DFT results

B1 aluminum nitride
functional: r2SCAN shifted to the HSE06 gap
E_onset (direct absorption, α = 10/μm): 8.21 eV
coefficient of direct absorption for 589 nm light: 0.00 per μm
η_max of an ideal 0.5 μm thick solar cell (direct transitions only): 0.0 %

CsAt (cesium astatide) (space group Pm-3m, no. 221)
functional: r2SCAN shifted to the HSE06 gap + spin-orbit coupling
E_onset (direct absorption, α = 10/μm): 3.98 eV
coefficient of direct absorption for 589 nm light: 0.00 per μm
η_max of an ideal 0.5 μm thick solar cell (direct transitions only): 2.8 %

Rb₂SiF₆ (rubidium fluosilicate) (space group Fm-3m, no. 225)
functional: r2SCAN shifted to the HSE06 gap
E_onset (direct absorption, α = 10/μm): 10.68 eV
coefficient of direct absorption for 589 nm light: 0.00 per μm
η_max of an ideal 0.5 μm thick solar cell (direct transitions only): 0.0 %

Li6MgH8 (space group Fm-3m)
functional: r2SCAN shifted to the HSE06 gap
E_onset (direct absorption, α = 10/μm): 4.83 eV
coefficient of direct absorption for 589 nm light: 0.00 per μm
η_max of an ideal 0.5 μm thick solar cell (direct transitions only): 0.0 %

YAgCs₂F₆ (space group Fm-3m, no. 225)
functional: r2SCAN shifted to the HSE06 gap
E_onset (direct absorption, α = 10/μm): 8.47 eV
coefficient of direct absorption for 589 nm light: 0.00 per μm
η_max of an ideal 0.5 μm thick solar cell (direct transitions only): 0.0 %

MoFr₃F₆ (space group Fm-3m, no. 225)
functional: r2SCAN+U shifted to the HSE06 gap
E_onset (direct absorption, α = 10/μm): 7.83 eV
coefficient of direct absorption for 589 nm light: 0.00 per μm
η_max of an ideal 0.5 μm thick solar cell (direct transitions only): 0.0 %

SnZr₃O₄F₆ (space group Fm-3m, no. 225)
functional: r2SCAN shifted to the HSE06 gap
E_onset (direct absorption, α = 10/μm): 4.57 eV
coefficient of direct absorption for 589 nm light: 0.00 per μm
η_max of an ideal 0.5 μm thick solar cell (direct transitions only): 0.0 %

CuCs₂BrCl₆ (space group I4/mmm, no. 139)
functional: r2SCAN+rVV10 shifted to the HSE06 gap
E_onset (direct absorption, α = 10/μm): 1.41 eV
η_max of an ideal 0.5 μm thick solar cell (direct transitions only): 33.2 %